Computed values

[DFT (r2SCAN)] InGaZnO₄ (amorphous, low density, 5.24 g/cm³), O atom (of those within 4 Å) whose 1s level changes most at an O vacancy holding one H (charge -1; with two electrons trapped on metals) (remark: such values missed their lab check; a learned potential made the glass; some sites may ionize in a larger cell; some sites include a lasting rearrangement of the glass; most sites are probably less stable than at charge +1): size of the quadrupole coupling C_Q of ¹⁷O (mean over 30 sites) = 3.82 MHz, size of the quadrupole coupling C_Q of ¹⁷O (lowest of 30 sites) = 1.51 MHz, size of the quadrupole coupling C_Q of ¹⁷O (highest of 30 sites) = 6.08 MHz, scatter (1σ) of the size of the quadrupole coupling C_Q of ¹⁷O (over 30 sites) = 1.28 MHz, size of the quadrupole coupling C_Q of ¹⁷O (mean over the 3 sites where it's bonded to 1 Ga and 2 Zn) = 4.74 MHz
[LAK on r2SCAN geometries] amorphous In-Zn oxide (In:Zn = 2:1), O atom (of those within 4 Å) whose 1s level changes most at an O vacancy holding one H (charge +1) (remark: such values missed their lab check; a learned potential made the glass; some sites aren't minima in HSE06; some sites include a lasting rearrangement of the glass): size of the quadrupole coupling C_Q of ¹⁷O (mean over the 7 sites where it's bonded to 4 In) = 2.02 MHz
[DFT (r2SCAN)] amorphous Ga-Zn oxide (Ga:Zn = 1:1), O atom (of those within 4 Å) whose 1s level changes most at interstitial H (charge -1) (remark: such values missed their lab check; a learned potential made the glass; some sites aren't minima in HSE06; some sites include a lasting rearrangement of the glass; most sites probably have a lower form): size of the quadrupole coupling C_Q of ¹⁷O (mean over the 8 sites where it's bonded to 1 Ga and 2 Zn) = 4.27 MHz, size of the quadrupole coupling C_Q of ¹⁷O (mean over the 6 sites where it's bonded to 1 Ga and 3 Zn) = 3.30 MHz
[DFT (r2SCAN)] a-In–Ga–Zn–O with cation ratio In:Ga:Zn = 5:1:3, O atom (of those within 4 Å) whose 1s level changes most at interstitial H (charge -1) (remark: such values missed their lab check; a learned potential made the glass; some sites include a lasting rearrangement of the glass; most sites probably have a lower form): size of the quadrupole coupling C_Q of ¹⁷O (mean over 24 sites) = 3.25 MHz, size of the quadrupole coupling C_Q of ¹⁷O (lowest of 24 sites) = 0.83 MHz, size of the quadrupole coupling C_Q of ¹⁷O (highest of 24 sites) = 5.75 MHz, scatter (1σ) of the size of the quadrupole coupling C_Q of ¹⁷O (over 24 sites) = 1.47 MHz, size of the quadrupole coupling C_Q of ¹⁷O (mean over the 3 sites where it's bonded to 2 In and 1 Zn) = 4.67 MHz, size of the quadrupole coupling C_Q of ¹⁷O (mean over the 5 sites where it's bonded to 2 In and 2 Zn) = 2.25 MHz
[HSE06 on r2SCAN geometries] a-In–Ga–Zn–O with cation ratio In:Ga:Zn = 4:2:3, O atom (of those within 4 Å) whose 1s level changes most at an O vacancy (charge 0) (remark: such values missed their lab check; a learned potential made the glass; some sites may ionize in a larger cell; some sites include a lasting rearrangement of the glass): size of the quadrupole coupling C_Q of ¹⁷O (mean over the 4 sites where it's bonded to 1 In, 1 Ga and 1 Zn) = 4.37 MHz
[HSE06 on r2SCAN geometries] a-In–Ga–Zn–O with cation ratio In:Ga:Zn = 2:1:1, O atom (of those within 4 Å) whose 1s level changes most at an O vacancy (charge +2) (remark: such values missed their lab check; a learned potential made the glass; some sites aren't minima in HSE06; some sites include a lasting rearrangement of the glass): size of the quadrupole coupling C_Q of ¹⁷O (mean over the 3 sites where it's bonded to 3 In and 1 Ga) = 3.72 MHz, size of the quadrupole coupling C_Q of ¹⁷O (mean over the 6 sites where it's bonded to 1 In, 1 Ga and 1 Zn) = 4.57 MHz
[HSE06 on r2SCAN geometries] amorphous oxide of In and Zn in the atomic ratio 1:5, O atom (of those within 4 Å) whose 1s level changes most at interstitial H (charge -1) (remark: such values missed their lab check; a learned potential made the glass; some sites aren't minima in HSE06; some sites include a lasting rearrangement of the glass; most sites probably have a lower form): size of the quadrupole coupling C_Q of ¹⁷O (mean over the 7 sites where it's bonded to 4 Zn) = 2.69 MHz
[HSE06 on r2SCAN geometries] a-In–Ga–Zn–O with cation ratio In:Ga:Zn = 3:2:1, O atom (of those within 4 Å) whose 1s level changes most at an O vacancy holding two H (charge 0) (remark: such values missed their lab check; a learned potential made the glass; some sites include a lasting rearrangement of the glass): size of the quadrupole coupling C_Q of ¹⁷O (mean over 8 sites) = 3.16 MHz, size of the quadrupole coupling C_Q of ¹⁷O (lowest of 8 sites) = 1.12 MHz, size of the quadrupole coupling C_Q of ¹⁷O (highest of 8 sites) = 4.99 MHz, scatter (1σ) of the size of the quadrupole coupling C_Q of ¹⁷O (over 8 sites) = 1.54 MHz
[LAK on r2SCAN geometries] amorphous In-Ga-Zn oxide (In:Ga:Zn = 1:4:1), hydroxyl's O at interstitial H (charge -1; with two electrons trapped on metals) (remark: such values missed their lab check; a learned potential made the glass; some sites may ionize in a larger cell; some sites aren't minima in HSE06; most sites include a lasting rearrangement of the glass; most sites are probably less stable than at charge +1): size of the quadrupole coupling C_Q of ¹⁷O (mean over 34 sites) = 5.89 MHz, size of the quadrupole coupling C_Q of ¹⁷O (lowest of 34 sites) = 2.47 MHz, size of the quadrupole coupling C_Q of ¹⁷O (highest of 34 sites) = 7.50 MHz, scatter (1σ) of the size of the quadrupole coupling C_Q of ¹⁷O (over 34 sites) = 1.18 MHz, size of the quadrupole coupling C_Q of ¹⁷O (mean over the 7 sites where it's bonded to 2 Ga) = 6.42 MHz, size of the quadrupole coupling C_Q of ¹⁷O (mean over the 7 sites where it's bonded to 1 In and 1 Ga) = 6.17 MHz
[DFT (r2SCAN)] a-In–Ga–Zn–O with cation ratio In:Ga:Zn = 1:3:6, O atom (of those within 4 Å) whose 1s level changes most at an O vacancy holding two H (charge 0) (remark: such values missed their lab check; a learned potential made the glass; some sites include a lasting rearrangement of the glass): size of the quadrupole coupling C_Q of ¹⁷O (mean over 8 sites) = 4.04 MHz, size of the quadrupole coupling C_Q of ¹⁷O (lowest of 8 sites) = 2.48 MHz, size of the quadrupole coupling C_Q of ¹⁷O (highest of 8 sites) = 5.93 MHz, scatter (1σ) of the size of the quadrupole coupling C_Q of ¹⁷O (over 8 sites) = 1.25 MHz
[LAK on r2SCAN geometries] a-In–Ga–Zn–O with cation ratio In:Ga:Zn = 4:1:1, O atom (of those within 4 Å) whose 1s level changes most at interstitial H (charge -1) (remark: such values missed their lab check; a learned potential made the glass; some sites aren't minima in HSE06; some sites include a lasting rearrangement of the glass; most sites probably have a lower form): size of the quadrupole coupling C_Q of ¹⁷O (mean over 28 sites) = 3.47 MHz, size of the quadrupole coupling C_Q of ¹⁷O (lowest of 28 sites) = 1.51 MHz, size of the quadrupole coupling C_Q of ¹⁷O (highest of 28 sites) = 6.11 MHz, scatter (1σ) of the size of the quadrupole coupling C_Q of ¹⁷O (over 28 sites) = 1.47 MHz, size of the quadrupole coupling C_Q of ¹⁷O (mean over the 3 sites where it's bonded to 2 In and 1 Ga) = 4.60 MHz, size of the quadrupole coupling C_Q of ¹⁷O (mean over the 3 sites where it's bonded to 2 In, 1 Ga and 1 Zn) = 2.46 MHz
[DFT (r2SCAN)] amorphous Ga₂O₃, O atom (of those within 4 Å) whose 1s level changes most at an O vacancy holding two H (charge 0) (remark: such values missed their lab check; a learned potential made the glass): size of the quadrupole coupling C_Q of ¹⁷O (mean over 8 sites) = 5.67 MHz, size of the quadrupole coupling C_Q of ¹⁷O (lowest of 8 sites) = 4.47 MHz, size of the quadrupole coupling C_Q of ¹⁷O (highest of 8 sites) = 6.61 MHz, scatter (1σ) of the size of the quadrupole coupling C_Q of ¹⁷O (over 8 sites) = 0.70 MHz
[DFT (r2SCAN)] a-In–Ga–Zn–O with cation ratio In:Ga:Zn = 3:1:1, O atom (of those within 4 Å) whose 1s level changes most at an O vacancy (charge +2) (remark: such values missed their lab check; a learned potential made the glass; some sites aren't minima in HSE06; some sites include a lasting rearrangement of the glass): size of the quadrupole coupling C_Q of ¹⁷O (mean over 34 sites) = 3.56 MHz, size of the quadrupole coupling C_Q of ¹⁷O (lowest of 34 sites) = 1.25 MHz, size of the quadrupole coupling C_Q of ¹⁷O (highest of 34 sites) = 6.85 MHz, scatter (1σ) of the size of the quadrupole coupling C_Q of ¹⁷O (over 34 sites) = 1.45 MHz, size of the quadrupole coupling C_Q of ¹⁷O (mean over the 5 sites where it's bonded to 2 In, 1 Ga and 1 Zn) = 2.99 MHz
[DFT (r2SCAN)] amorphous oxide of In and Ga in the atomic ratio 2:1, hydroxyl's O at interstitial H (charge +1) (remark: such values missed their lab check; a learned potential made the glass; some sites include a lasting rearrangement of the glass): size of the quadrupole coupling C_Q of ¹⁷O (mean over 33 sites) = 5.23 MHz, size of the quadrupole coupling C_Q of ¹⁷O (lowest of 33 sites) = 2.96 MHz, size of the quadrupole coupling C_Q of ¹⁷O (highest of 33 sites) = 7.89 MHz, scatter (1σ) of the size of the quadrupole coupling C_Q of ¹⁷O (over 33 sites) = 1.25 MHz, size of the quadrupole coupling C_Q of ¹⁷O (mean over the 7 sites where it's bonded to 2 In) = 6.50 MHz, size of the quadrupole coupling C_Q of ¹⁷O (mean over the 4 sites where it's bonded to 2 In and 1 Ga) = 5.77 MHz